LaY2Ag6Al6 in Fmmm / r2SCAN+D3(BJ)-ATM / density of states N(E) averaged over approximately EF ± 0.4 eV 0.475 states/eV per atom
Cs4O5At in I4, tetragonal, F incorporated on the O sublattice (FO) (site 2 of 2), 1 out of 15 / DFT-LDA / density of states N(E) averaged over approximately EF ± 0.4 eV 0.233 states/eV per atom
NbTiSi in P31m, trigonal, Mg incorporated on the Ti sublattice (MgTi), 1 out of 9 / rev-vdW-DF2 / density of states N(E) averaged over approximately EF ± 0.4 eV 0.590 states/eV per atom
Cu10Al3ZnGa2 in Amm2 / GGA-PBEsol / density of states N(E) averaged over approximately EF ± 0.4 eV 0.214 states/eV per atom
Ni2LaSi2 in P4/nmm, tetragonal, neutral La vacancy defect (VLa), 30-atom host supercell / rVV10 / density of states N(E) averaged over approximately EF ± 0.4 eV 0.620 states/eV per atom
Bi2In5Te in Fmm2, orthorhombic, neutral Te vacancy defect (VTe), 32-atom host supercell / GGA-PBEsol / density of states N(E) averaged over approximately EF ± 0.4 eV 0.476 states/eV per atom
RhSrGeSi2 in I4mm, tetragonal, neutral Rh vacancy defect (VRh), 25-atom host supercell / r2SCAN+rVV10 / density of states N(E) averaged over approximately EF ± 0.4 eV 0.348 states/eV per atom
NiPdPt2Co2 in P4mm, tetragonal, Ru incorporated on the Co sublattice (RuCo) (next to 4 Co and 8 Pt), 12.5% Ru doping / MS1 / density of states N(E) averaged over approximately EF ± 0.4 eV 0.738 states/eV per atom / spin polarisation of the electronic states near the Fermi level -38.95 % / total spin magnetic moment of the cell 20.79 μB / largest atomic spin magnetic moment 2.132 μB
Fe6Ga2Al in C2/m, neutral Al-on-Fe antisite (next to 1 Al, 9 Fe and 4 Ga), 27-atom cell / r²SCAN / density of states N(E) averaged over approximately EF ± 0.4 eV 0.410 states/eV per atom / spin polarisation of the electronic states near the Fermi level -35.94 % / total spin magnetic moment of the cell 42 μB / largest atomic spin magnetic moment 2.737 μB
ScPd14Zn in P4/mmm, neutral Pd vacancy (site 4 of 5), 32-atom cell / HSE / density of states N(E) averaged over approximately EF ± 0.4 eV 0.665 states/eV per atom
TiNb3C2Ge2 in P3m1, trigonal, Zr incorporated on the Ti sublattice (ZrTi), 1 out of 4 / r2SCAN+SOC / density of states N(E) averaged over approximately EF ± 0.4 eV 0.440 states/eV per atom
Mo2Ta2S7Te in P3m1, trigonal / SG4 / density of states N(E) averaged over approximately EF ± 0.4 eV 0.399 states/eV per atom
Mo5VTi2 in I4/mmm, tetragonal / MVS / density of states N(E) averaged over approximately EF ± 0.4 eV 1.032 states/eV per atom
RhHfP in P31m, trigonal / HSE / density of states N(E) averaged over approximately EF ± 0.4 eV 0.323 states/eV per atom
YRhGe in Pnma / GGA-PBEsol / density of states N(E) averaged over approximately EF ± 0.4 eV 0.527 states/eV per atom
Zn2Ni6N in P4/mmm, tetragonal, Hg incorporated on the Zn sublattice (HgZn), 1 out of 8 / GGA-PBEsol / density of states N(E) averaged over approximately EF ± 0.4 eV 0.779 states/eV per atom